rev-vdW-DF2 run on CN adsorbed on Mo(110), periodic surface cell of 1.12 square nanometres finished: mean formation energy per adsorbate (0.9 per nm², against CH4(g), NH3(g) and H2(g)) = 0.44 eV, mean formation energy per adsorbate (1.8 per nm², against CH4(g), NH3(g) and H2(g)) = 0.37 eV, mean formation energy per adsorbate (2.7 per nm², against CH4(g), NH3(g) and H2(g)) = 0.45 eV, mean formation energy per adsorbate (3.6 per nm², against CH4(g), NH3(g) and H2(g)) = 0.47 eV, mean formation energy per adsorbate (4.5 per nm², against CH4(g), NH3(g) and H2(g)) = 0.56 eV, mean formation energy per adsorbate (5.3 per nm², against CH4(g), NH3(g) and H2(g)) = 0.64 eV
r2SCAN+rVV10//rev-vdW-DF2 run on overlayer of I atoms on hexagonal MoSi2(10-11) (Si termination), periodic surface cell of 1.07 square nanometres (remark: not checked against measurements; the surface itself rearranges) finished: mean formation energy per adsorbate (0.9 per nm², against I2(g)) = -1.75 eV, mean formation energy per adsorbate (1.9 per nm², against I2(g)) = -1.65 eV, mean formation energy per adsorbate (2.8 per nm², against I2(g)) = -1.57 eV, mean formation energy per adsorbate (3.7 per nm², against I2(g)) = -1.52 eV, mean formation energy per adsorbate (4.7 per nm², against I2(g)) = -1.45 eV, mean formation energy per adsorbate (6.6 per nm², against I2(g)) = -1.32 eV
r2SCAN+rVV10//rev-vdW-DF2 run on an adlayer of CH2CHCH2 on Ru(0001), 1.02 nm² cell finished: mean formation energy per adsorbate (6.9 per nm², against CH4(g) and H2(g)) = 3.10 eV